Task: estimate the MACE-MPA-0 (machine-learned potential) result for Fe<sub>3</sub>Co<sub>3</sub>Pd<sub>4</sub> [P3m1, No. 156] (remark: without LO-TO splitting).
Answer: top zone-centre optical mode 243 cm⁻¹

Q: What does SevenNet-l3i5 (machine-learned potential) give for Pu2SOF2 [P-4m2] (remark: without LO-TO splitting)?
A: The top zone-centre optical mode is 360 cm⁻¹.

Task: estimate the rev-vdW-DF2 result for TiPt<sub>2</sub>Al [P4/mmm, No. 123] ((001) in-plane biaxial strain of -2%) (remark: without LO-TO splitting).
Answer: top zone-centre optical mode 349 cm⁻¹

Task: estimate the MACE-MPA-0+D3(BJ) (machine-learned potential) result for Ba<sub>2</sub>CaB<sub>2</sub>O<sub>6</sub> [R-3m, No. 166] (remark: without LO-TO splitting).
Answer: top zone-centre optical mode 1177 cm⁻¹

Q: What does PET-MAD-S 1.6 (machine-learned potential) give for AgMg<sub>5</sub> [I4/mcm, No. 140] (remark: without LO-TO splitting)?
A: The top zone-centre optical mode is 287 cm⁻¹.

Q: What does LDA give for BiTaS<sub>4</sub> [P2/m, No. 10] (remark: without LO-TO splitting)?
A: The top zone-centre optical mode is 352 cm⁻¹.

Q: What does MACE-MPA-0+D3(BJ) (machine-learned potential) give for Pb<sub>2</sub>Hg<sub>2</sub>S<sub>3</sub>Se [R3m, No. 160] (remark: without LO-TO splitting)?
A: The top zone-centre optical mode is 232 cm⁻¹.

Task: estimate the MACE-MPA-0 (machine-learned potential) result for TaMnGa [I4mm, No. 107] (remark: doubtful: it relaxed to a cell whose proportions differ from the given one's by over 8%; without LO-TO splitting).
Answer: top zone-centre optical mode 180 cm⁻¹

Q: What does r²SCAN give for Cr<sub>2</sub>FeN [P6<sub>3</sub>/mmc, No. 194] (remark: without LO-TO splitting)?
A: The top zone-centre optical mode is 641 cm⁻¹.

Q: What does PET-MAD-S 1.6 (machine-learned potential) give for Rh<sub>4</sub>Zn<sub>3</sub>As [I4/mmm, No. 139] (remark: without LO-TO splitting)?
A: The top zone-centre optical mode is 251 cm⁻¹.

Task: estimate the PET-OMAD-S (machine-learned potential) result for InAl2P2Sb [Imm2] (remark: without LO-TO splitting).
Answer: top zone-centre optical mode 406 cm⁻¹

Task: estimate the PBEsol result for Ti<sub>4</sub>CuTe<sub>8</sub> [F-43m, No. 216] (remark: without LO-TO splitting).
Answer: top zone-centre optical mode 261 cm⁻¹